crystal & system & functional & remark & lower bound on the orders of magnitude by which uptake is faster on Ru(0001) than on SiOCH at 150 °C & upper limit of log10(R_Ru(0001)/R_SiOCH) for uptake at 150 °C \\
\hline
bare Ru(0001) vs. methylated a-SiO$_2$ as a SiOCH model (2.8 nm⁻² Si-CH$_3$, 1.4 nm⁻² OH) & initial uptake of bis(ethylcyclopentadienyl)ruthenium after the inhibitor benzotriazole (100 Pa; a full layer wherever it stays), at 10 Pa precursor & transition-state theory on r2SCAN+rVV10 (no better than guessing on published processes) & this method missed its lab check on sticking probabilities; first steps on ideal surfaces, not a film's selectivity; one patch of a glass that a learned potential made; the limits are for a further step that takes 1 s or no time; the slab may have a lower form; this approach missed its lab check on selectivity; uptake on Ru(0001) may be too high; uptake on SiOCH may be too high & 18.8 & 22.8 \\